Computed values

Formula  Symmetry  System  Theory  Remark  Result
Ba2MgO3(001) slab  C2/c  18.7-Å-thick slab  DFT-r2SCAN  -  ionisation energy 4.29 eV
Ca2RhN2(001) slab  I4/mmm  12.2-Å-thick slab  optB88-vdW  -  calculated VBM–CBM gap 0.00 eV
Cd2HgSSe2  Cmc21  -  DFT-r2SCAN  -  calculated min. direct gap 0.671 eV
Y3RhAg2Ga3  P-62m  -  DFT-PBEsol  -  θD from elastic constants 236.9 K
Rb2NiBr4Cl2  I4/mmm  Co-for-Ni substitution (Co_Ni), sublattice concentration 1/4  DFT-HSE06  doubtful: the run may have ended in a false, metastable or unconverged electronic or spin state  calculated maximum gap around the Fermi energy 0.333 eV; calculated energy gap between occupied and unoccupied states 0.000 eV; total spin magnetic moment of the cell 0.500 Bohr magnetons; maximum local spin moment 0.136 Bohr magnetons
MgVI4  R-3m  Sc substituting for Mg, 1 in 4  rVV10  -  total spin magnetic moment of the cell 13 Bohr magnetons; maximum local spin moment 2.792 Bohr magnetons
YScAuAg  -  (110) film, about 10 Å thick, with Mg for the outermost Ag  DFT-r2SCAN  -  electron work function 3.84 eV
Mn2FeSi  I4/mmm  -  DFT-PBEsol  doubtful  DOS within ~0.4 eV of EF 0.925 states/eV per atom; spin polarization P close to the Fermi level 72.99 %; maximum local spin moment 2.329 Bohr magnetons